Calculated properties

When Sn3In3Ir4 (P2/m) is calculated with LDA (VWN), the DOS within ~0.2 eV of E_F is 0.396 states/eV per atom. When AlCu2Au (P4/mmm) is calculated with r²SCAN, the DOS within ~0.2 eV of E_F is 0.284 states/eV per atom, the Fermi-surface average of v_F is 11.10 10⁵ m/s, the Hill-averaged shear modulus G_H is 49.23 GPa, the Young's modulus (Voigt–Reuss–Hill average) is 133.4 GPa, the C11 is 190.0 GPa and the C12 is 144.5 GPa. When Al6Mn2LuLa (Fm-3m) is calculated with PBEsol, the DOS within ~0.2 eV of E_F is 0.374 states/eV per atom, the Hill-averaged shear modulus G_H is 47.49 GPa, the Young's modulus (Voigt–Reuss–Hill average) is 121.8 GPa, the C11 is 244.6 GPa, the C12 is 17.33 GPa and the C44 is 24.02 GPa. We ran r²SCAN on Hf4MgN2O (P-6m2) and found that its DOS within ~0.2 eV of E_F is 0.283 states/eV per atom. When Ni3AgSb2Bi (Cm) (+1.5% uniaxial strain along [001]) is calculated with WC, the DOS within ~0.2 eV of E_F is 0.451 states/eV per atom. We ran r²SCAN+rVV10 on ordered TiCoCuGa0.5Al0.5 (P-4m2) and found that its DOS within ~0.2 eV of E_F is 0.868 states/eV per atom. When Al3MoTi4 (P4/mmm) (in the Ti4MoRu3 lattice) is calculated with r²SCAN-L, the DOS within ~0.2 eV of E_F is 0.872 states/eV per atom. We ran OFR2 on Sn4ZnPt3La2 (P-4m2) (biaxially strained by +1.5% in the (001) plane) and found that its DOS within ~0.2 eV of E_F is 0.426 states/eV per atom. We ran r²SCAN on BiPb2AgNi3 (Cm) and found that its DOS within ~0.2 eV of E_F is 0.575 states/eV per atom. When BiNiPd6 (P4/mmm) ([001] axis strained uniaxially by +2%) is calculated with MS-B86bl, the DOS within ~0.2 eV of E_F is 1.020 states/eV per atom, the spin polarisation in the vicinity of the Fermi level is -44.58 % and the maximum local spin moment is 1.184 Bohr magnetons. We ran r²SCAN+SOC on Sr3NiO (Pm-3m) and found that its DOS within ~0.2 eV of E_F is 0.530 states/eV per atom. We ran r²SCAN-L on Ge2C3 (Imm2) (on the lattice of Si2C3) and found that its DOS within ~0.2 eV of E_F is 0.171 states/eV per atom. We ran TM on Ti4MoPt3 (P4/mmm) and found that its DOS within ~0.2 eV of E_F is 1.059 states/eV per atom. We ran OFR2 on SbTeSe3 (P21/m) (4.5 GPa) and found that its DOS within ~0.2 eV of E_F is 0.159 states/eV per atom. When Pd2PtCoSi5 (P3m1) ([0001] axis strained uniaxially by +3%) is calculated with r²SCAN+SOC, the DOS within ~0.2 eV of E_F is 0.341 states/eV per atom and the uniaxial stress (+ tensile, − compressive) is 3.426 GPa. When IrMn2 (C2/m) (6 GPa) is calculated with LDA, the DOS within ~0.2 eV of E_F is 0.972 states/eV per atom.